Formula	Space group	Functional	Shear modulus [GPa]	Young's modulus [GPa]
Tl₂Sc₆Sb₃Te₆	#193	r2SCAN	18	46
Lu3Cu3AlSi2	Cmc21	r2SCAN	65	161
CaAg₂ZrO₄	#13	r2SCAN	31	84
La₄SnBiON	#31	r2SCAN	18	46
CuInZrS₃	#63	r2SCAN	24	60
SnGe₂Si	#7	r2SCAN	49	118
ZrTiN₂	#166	PBEsol	171	425
Sn3VMo3SbO16	Cmm2	r2SCAN	90	237
NaScS₂	#166	r2SCAN+rVV10	41	99
BaPtSi₃	#107	r2SCAN	58	145
VNiRh	#44	r2SCAN	77	209
MgSn₂F₁₀·2H₂O	#2	r2SCAN+rVV10	20	47
Zr3Hg	Pm-3n	r2SCAN	64	161
silver ditungstate	#227	r2SCAN+U	109	273
BiAl2O3F3	P31m	r2SCAN+D4	46	116
AgMg₃PdVO₄(PO₄)₂	#15	r2SCAN+rVV10	51	136